Simulation summary

PBEsol on HSE06 geometries gives a substitutional scandium dopant (Sc_{C}) in cubic diamond (carbon) (charge 0, spin 1/2, about Cs symmetry, nucleus: C with 4 C at 1.46 to 1.56 Å, 1.46 Å from the atom with the most spin, mean of 2 alike) an isotropic ¹³C hyperfine coupling constant of -2.24 MHz, an axial component b of the carbon-13 hyperfine tensor (A∥ = a + 2b) of 1.02 MHz and a Voronoi spin population of the atom of 0.003 electrons.
HSE06 hybrid DFT predicts that a sulfur-for-carbon substitution (S_{C}) in 4H-silicon carbide (4H polytype, charge +1, spin 1/2, on the hexagonal site of C, about Cs symmetry, nucleus: C with 4 Si at 1.88 to 1.90 Å, 4.46 Å from the atom with the most spin, mean of 3 alike) has an isotropic ¹³C hyperfine coupling constant of 23.7 MHz, an axial component b of the carbon-13 hyperfine tensor (A∥ = a + 2b) of 0.93 MHz, a Voronoi spin population of the atom of 0.012 electrons, a Ns↑ − Ns↓ in the atom's PAW sphere of 0.003 electrons and a l = 1 component of the spin population in the atom's PAW sphere of 0.005 electrons.